Calculations on Li$_3$Se$_4$ in P$\bar{6}$m2, #187 with r²SCAN+D4 yield a D$_{calc}$ of 3.86 g/cm3, a decomposition energy (negative if stable) of 99 meV atom⁻¹ and a total DOS at the Fermi energy of 0.36 per eV per atom.
Calculations on NaCa2GdFe4Ti8O24 in Pmm2 with r²SCAN+U (remark: without LO-TO splitting) yield a highest-frequency Γ mode without LO–TO splitting of 784 1/cm.
Calculations on LuScAl2O6 in Pmc21 with r2SCAN yield an incompressibility of 225 GPa.
With r2SCAN, we obtain for NbSi$_2$N$_4$ in P6$_3$/mmc, #194 a magnetic moment of 0.0 μB per atom.